Compound & Symmetry & Case & Functional & Remark & Result \\
\hline
gaseous SiFBr2I⁻ & - & doublet, anion of: dibromofluoroiodosilane & ωB97X-D3(BJ) & - & d(Si–F) 1.619 Å; minimum Si–Br distance between central atom and ligand 2.287 Å; longest centre–ligand distance r_max(Si–Br) 2.388 Å; d(Si–I) 2.687 Å; Br–Si–Br valence angle 102 degrees; smallest Br–Si–F bond angle 97 degrees \\
wurtzite-structure Zn0.67Mg0.33O with 4.17% cation-site occupancy by yttrium and 2.08% charge-compensating metal-site vacancies & - & zero external stress, random alloy modelled by one Zn29Mg16Y2O48 SQS & HSE06 & not checked against measurements & electromechanical coupling coefficient k_t² 14.8 % \\
Rh–ring bond cleavage in adsorbed Rh(cyclo[C(CHCH3)CHCHCHCH]) on Rh(211), giving Rh* and cyclo[C(CHCH3)CHCHCHCH]* & - & - & r²SCAN+rVV10//rev-vdW-DF2 & this method puts whole depositions too far uphill; the slab's lower magnetic state isn't used & reaction energy for separately adsorbed reactants and products 0.11 eV \\
gas-phase dissociation Ru(EtCp)2 → Ru(EtCp) + EtCp & - & - & PBE0-D3(BJ)//ωB97X-D3(BJ) & not checked against measurements & bond dissociation energy D_0 5.85 eV \\
elementary step SiH3Cl* → SiH3* + Cl* on the Si-terminated (210) surface of TiSi (cell with b < c < a) & - & - & r²SCAN+rVV10//rev-vdW-DF2 & not checked against measurements & reaction energy for separately adsorbed reactants and products -0.24 eV \\
the aqueous cleavage of the Si-N bond of Si(NH2)2(OH)-NHSiH3 (a cluster model of silicon nitride) by HF & - & 3 further explicit waters, etchant at 1 mol/L, an alternative to the lowest path found, associative path & PBE0-D3(BJ)/SMD//B3LYP-D4 & this method missed its lab check; ωB97M-V's Si-N barriers are far below those from measured etch rates & effective activation Gibbs energy at 25 °C (maximum rise above the lowest preceding minimum, reactants included) 47.3 kJ mol⁻¹ \\
ordered Ge0.25Si0.75 & P-4m2, #115 & B_Si defect, ordered alloy, 4-fold Si-coordinated 1c site, mean host bond length 2.36 Å & HSE06 & this method missed its lab check & most positive thermodynamically stable charge state 0.00 e; lowest stable defect charge state -1 e \\
nitrided SiO2 film on the polar 4H-SiC surfaces & - & Si atom (bonded to 4 C at 1.88 to 1.91 Å; 4.7 Å from the defect's centre; 6.4 Å into the 4H-SiC from the interface at the C face (000-1) of 4H-SiC) at interstitial H (charge +1; 4.5 Å into the 4H-SiC from the interface at the Si face (0001) of 4H-SiC) in a stack & HSE06 & one small model of the interface & ground-state intrinsic atomic orbital charge q_IAO of Si 1.07 e \\
Ta((CH3)3CN)(NH2) adsorbed on N-terminated ε-TaN(10-11) & - & - & rev-vdW-DF2 & this method missed its lab check & energy of formation from Ta(s), CH4(g), NH3(g) and H2(g) -0.21 eV \\
a-InZnO (In:Zn = 1:3) & - & Zn atom (bonded to 4 O; to 5 O without the defect; 3.42 Å from the defect) at an O vacancy (charge 0; the missing O was bonded to 2 In and 2 Zn; nearest metals In at 1.4 Å, Zn at 2.1 Å, In at 2.7 Å, Zn at 3.2 Å and Zn at 3.3 Å) & HSE06 on r²SCAN geometries & such values missed their lab check; a learned potential made the glass; includes a lasting rearrangement of the glass & ⁶⁷Zn quadrupole coupling C_Q (eQV_zz/h) -15.3 MHz \\
anatase-phase TiO2 in which 1 Sr and 2 Ta replace Ti atoms in a cell of 16 formula units & - & relaxed to zero stress, lowest-energy configuration sampled, SG C2, axes as in ideal anatase, a ≤ b & r²SCAN+rVV10 & not checked against measurements; includes local shifts around the defects & mean polar off-centring of titanium along the a axis 0.002 Å; mean Ti polar displacement along the b axis 0.002 Å; c component of the average Ti polar displacement 0.000 Å; point-charge polarization with formal ionic charges 1.8 μC cm⁻² \\
the gas-phase dissociation SnMe2(OMe) → SnMe(OMe) + CH3 & - & - & r²SCAN-D4//ωB97X-D3(BJ) & not checked against measurements & bond dissociation energy D_0 1.19 eV \\
ordered Hf0.5Zr0.5O2 & Pc, #7 & Ti_Hf defect, polar orthorhombic phase, Hf and Zr in alternate (001) planes, charge +2, spin 1, about C1 symmetry, nucleus: O with 1 Ti at 2.08 Å, 1 Hf at 2.14 Å, 1 O at 2.24 Å and 1 Zr at 2.34 Å, 2.59 Å from the atom with the most spin & DD-PBE0 on HSE06 geometries & a lower, rearranged state exists & ¹⁷O hyperfine coupling (A_xx + A_yy + A_zz)/3 -31.4 MHz; anisotropic part b of the ¹⁷O hyperfine interaction (A∥ = a_iso + 2b) -37.9 MHz; eQV_zz/h at the ¹⁷O nucleus -6.72 MHz; spin density integrated over the atom's Voronoi cell 0.535 electrons \\
InGaZnO4 quenched into the amorphous state at 270 K ps⁻¹ & - & O atom (bonded to 2 Ga and 2 Zn; 2.70 Å from the defect) at an O vacancy (charge +2; the missing O was bonded to 1 In, 1 Ga and 2 Zn; nearest metals Ga at 2.2 Å, In at 2.4 Å, Zn at 2.7 Å, Zn at 2.9 Å and Ga at 3.3 Å) & HSE06 on r²SCAN geometries & such values missed their lab check; a learned potential made the glass & ¹⁷O quadrupolar coupling constant C_Q 2.36 MHz \\
SnI4 adsorbed on bare Cu(111) & - & coverage 1.14 per nm², reacted: split into SnI2 (on Cu) and 2 × I (on Cu), 2 I-Sn bonds opened & r²SCAN+rVV10 & this method missed its lab check & reactive adsorption energy from the gas (negative if exothermic) -5.41 eV \\
HfCp2Cl2 adsorbed on amorphous SiO2 with 2.1 OSiMe3 and 2.1 OH per nm² & - & coverage 0.69 per nm², intact & r²SCAN+rVV10 & one small patch, and a learned potential made the glass; the surface is metastable, as it has a lower form & net QTAIM charge of the adsorbate 0.03 e; VL shift upon adsorption -0.04 eV \\
the gas-phase dissociative electron attachment e⁻ + IrH(chd) → Ir(chd) + H⁻ & - & chd: 1,3-cyclohexadiene & PBE0-D3(BJ)//ωB97X-D3(BJ) & not checked against measurements & thermodynamic threshold energy at 0 K 3.12 eV \\
reaction of Nb(CH3)3Cl2 with Si2H6 to form Nb(SiH3)(CH3)3Cl and SiH3Cl in the gas phase & - & - & r²SCAN-D4//ωB97X-D3(BJ) & not checked against measurements & ΔH‡ (298 K, singlet path, vs. separated reactants) 169.7 kJ mol⁻¹ \\
ferroelectric orthorhombic HfO2 & - & Be_i defect, lowest-energy structure on the migration pathway & HSE06 & not checked against measurements & lowest of the three principal elastic dipole components, charge +2, Fermi level pinned to the VBM (positive = lattice dilation) -3.7 eV; second-largest principal value of the elastic dipole tensor P_ij at q = +2 with the Fermi level at the valence band edge (positive sign for expansion) 6.5 eV; highest principal component of the elastic dipole tensor, P_max (charge state +2, Fermi level at the valence band maximum, positive for expansion of the host) 15.1 eV \\
bare Si(100) p(2x2) slab with tilted dimers & - & one impact of a neutral 15 eV Ar atom, at normal incidence, aiming point 0.1 Å from the highest Si atom, line of incidence 0.10 Å from surface Si and 1.82 Å from Si at a depth of 1.4 Å, substrate at 0 K, depths relative to the highest substrate atom, positive into the substrate & r²SCAN molecular dynamics & one trajectory, not a mean & ΔE_pot(t = 474.9 fs) 6.58 eV; ΔE_pot(t = 516.9 fs) 5.59 eV \\
P42/nmc-phase ZrO2 whose cation sites are 18.8% Er and whose O sites are 4.69% vacant, the vacancies compensating the dopant & - & zero external stress, random alloy modelled by one Zr26Er6O61 SQS & HSE06 on r²SCAN+rVV10 geometries & not checked against measurements; the polar phase is strongly distorted; a more distorted form of the stress-free polar phase is lower; nearer to cubic than to tetragonal; 4f levels left out & E_HOMO − E_HOMO(polar Pca2_1 phase), anion-aligned 0.05 eV; lowest unoccupied level relative to that of the polar Pca21 phase, aligned at the anions 0.43 eV \\
the Σ3 (110)/(114)[1-10] asymmetric tilt grain boundary in bcc Fe & - & - & r2SCAN & this method missed its lab check; r2SCAN probably overstates its magnetism; a lower structure may exist & γ_GB 1.132 J m⁻²; excess volume per unit area 0.19 Å \\
substitutional In at a top-layer Al site of the Al/Rh-terminated RhAl(110) surface & - & - & rev-vdW-DF2 & this method missed its lab check on pure metals & formation energy of substitutional In at the Al site relative to InH3(g) − 3/2 H2(g) and Al(s) -1.75 eV; E_seg (vs. equivalent site 4.3 Å deep, negative when this site is preferred) -1.63 eV \\
added nitrogen atom in amorphous WN & - & averaged over structural models, ZPE neglected & PBEsol on rescaled r²SCAN geometries & not checked against measurements; a cell of the glass isn't fully settled; a saddle's energy may be too low, if the glass itself settled; one hop may have a higher saddle; leaves out a cell with no converged saddle; exchange with the host's own atoms wasn't searched, and may be easier; for H in metallic glasses such barriers are mostly above the measured ones; a learned potential made the glass & permeability activation energy E_Φ per atom referenced to N2(g) 1.70 eV; diffusion activation energy E_D 2.37 eV \\
the gas-phase protolysis Rh(Me-amd)(CO)2 + CH3OH → Rh(CH3O)(CO)2 + HMe-amd & - & HMe-amd: N,N'-dimethylacetamidine, Me-amd: N,N'-dimethylacetamidinate & transition-state theory with Eckart tunneling on ωB97M-V//ωB97X-D3(BJ) & this method missed its lab check on rates; in ωB97M-V at 300 °C it's limited by the products' separation, so only an upper bound & log₁₀ reaction probability per collision (100 °C, high-pressure limit) -15.8; log₁₀ reaction probability per collision (200 °C, high-pressure limit) -12.0; log₁₀ reaction probability per collision (300 °C, high-pressure limit) -9.6; log₁₀ reaction probability per collision (400 °C, high-pressure limit) -8.0 \\
gaseous Ag(N2)⁻ & - & anion of: (dinitrogen)silver & ωB97M-V//ωB97X-D3(BJ) & - & spin multiplicity of the lowest electronic state 1 \\
o-Hf0.5Zr0.5O2(100)/a-SiO2 heterostructure & - & O atom (bonded to 3 Si at 1.80 to 1.86 Å; 4.7 Å from the defect's centre; 4.7 Å into the amorphous SiO2 from the interface) at an O vacancy (charge +2; 4.6 Å into the amorphous SiO2 from the interface) in a stack & PBEsol ΔSCF on HSE06 geometries & atoms' shifts narrowly missed their lab check; one small model of the interface; the alloy is an ordered stand-in; atoms move off their sites; not converged with the cell's size & O 1s CLS vs. the same atom with the defect absent 2.54 eV; O 1s core-level shift in the initial-state approximation, with respect to the same atom in the absence of the defect 3.00 eV \\
gaseous WH3Cp & - & - & PBE0-D3(BJ)//ωB97X-D3(BJ) & a ground state's spin is unsure; strong spin-orbit coupling is left out & S–T gap (E_singlet − E_triplet) 0.3 kJ mol⁻¹ \\
amorphous Si3N4 with 4.3×10¹⁴ cm⁻² NH2 and 4.3×10¹⁴ cm⁻² NH & - & reaction Ru(tmm)(CO)3 → Ru(tmm)(CO)2* + CO (Ru(tmm)(CO)3 = tricarbonyl(trimethylenemethane)ruthenium) at a full inhibitor layer of methanesulfonic acid (bound by MeSO3H + NH2* → CH3SO3* + NH3; 3.4 per nm²), less one molecule per cell,, cell footprint 1.16 nm², gas pressure set to 10 Pa & transition-state theory on rev-vdW-DF2//r²SCAN+rVV10 & not checked against measurements; an unconfirmed saddle; its edge-sharing tetrahedra may be unusually reactive; one patch of a glass that a learned potential made; the slab has a lower form; with estimated vibrations & lg(k/s⁻¹) for the reaction starting from the adsorbed state, 250 °C -5.7 \\
the gas-phase reaction Al(allyl)3 → Al(allyl)2 + allyl & - & - & PBE0-D3(BJ) & - & closest Al···C distance to the leaving ligand in the undissociated reactant 1.989 Å; d_max(Al-C) to the leaving ligand in the reactant 3.829 Å; summed Wiberg-Mayer bond order to the departing ligand 0.80; compliance-based force constant of the bond that breaks 193 N/m; QTAIM charge of the leaving ligand in the reactant -0.73 e; electronic bond dissociation energy without fragment relaxation 324 kJ mol⁻¹ \\
perovskite SrTiO3 with 1 In for Ti and 1 Ta for Ti in 8 formula units & - & lowest arrangement found, stress-free, space group P1, pseudocubic axes a ≤ b ≤ c, single domain at 0 K and fixed strain & PBEsol & the same calculation in r2SCAN+rVV10 missed its lab check; a very soft mode makes the permittivity uncertain along one axis; functionals give different space groups; the cell is polar, so this may be a frozen ferroelectric's response; omits the quantum motion that keeps real SrTiO3 non-polar & static relative permittivity ε_r (lowest principal value) 55.3; intermediate principal static dielectric constant 147; ε_static (largest eigenvalue) 265 \\
Mg-doped rocksalt Al0.75Sc0.25N with 12.5% cation substitution and charge-compensating vacancies on 4.17% of the nitrogen sites & - & zero external stress, random alloy modelled by one Al30Sc12Mg6N46 SQS & r²SCAN+rVV10 & - & effective coordination number of aluminum 5.6; mean bond length of aluminum atoms 2.047 Å; effective coordination number of scandium 5.7; mean bond length of scandium atoms 2.162 Å; effective coordination number of magnesium 5.1; mean bond length of magnesium atoms 2.136 Å \\